With r2SCAN+rVV10, we obtain for an inhibitor layer of octylphosphonic acid (bound by OctPO3H2 + NH2* → PC8H18O3* + NH3) on amorphous Si3N4 with 4.3 NH2 and 4.3 NH per nm² (1.16 nm² cell, 0.9 molecules per nm²) (remark: one patch of a glass that a learned potential made; the slab has a lower form) a mean d(O-Si) of the bonds to the surface of 1.68 Å, a mean net Bader charge of the largest adsorbed fragment per molecule of -0.95 e and a change in the cell's dipole moment from the uninhibited surface (positive if its positive end points outward) of -0.26 e Å.
Calculations on a full inhibitor layer of HCOOH (bound by HCOOH + OH* → CHO2* + H2O) on methylated amorphous SiO2 (a model of SiOCH), with 2.8 Si-CH3 and 1.4 OH per nm² (1.45 nm² cell, 1.4 molecules per nm²) with r2SCAN+rVV10 (remark: another form might fill its gaps; one patch of a glass that a learned potential made; the full layer is unfavourable at 200 °C and 100 Pa; the slab may have a lower form) yield a mean d(O-Si) of the bonds to the surface of 1.68 Å, a mean net Bader charge of the largest adsorbed fragment per molecule of -0.86 e and a change in the cell's dipole moment from the uninhibited surface (positive if its positive end points outward) of 0.04 e Å.